First-principles data

When a Ga atom (bonded to 4 O; 3.25 Å from the defect) at an O vacancy holding one H (charge -1; as H on metal; the missing O was bonded to 2 In and 1 Ga; nearest metals Ga at 1.7 Å, In at 1.9 Å, Ga at 3.3 Å, Zn at 3.6 Å and In at 3.7 Å) in InGaZnO$_{4}$ (amorphous, low density, 4.75 g/cm³) is calculated with r²SCAN (remark: not checked against measurements; a learned potential made the glass; it may ionize in a larger cell; metals trap two of the electrons, and in HSE06 such forms are almost never as stable as charge +1; without the cell's charged background, about 0.2 eV higher per unit of positive charge; with the core hole its sign may differ), the initial-state Ga 1s binding energy relative to the average for gallium in the defect-free film is -0.13 eV and the initial-state chemical shift of the Ga 1s XPS binding energy from the same atom's defect-free value is 0.00 eV.
We ran rev-vdW-DF2 on gaseous Ga(C2H6Se)Cl3 (C2H6Se has SMILES C[Se]C) (from the crystal with space group Pbcm, 4 formula units per primitive cell) and found that its permanent dipole moment is 6.64 D, its lowest harmonic vibrational wavenumber is 33 1/cm, its ⟨Ga–Cl⟩ is 2.168 Å and its ⟨Ga–Se⟩ is 2.543 Å.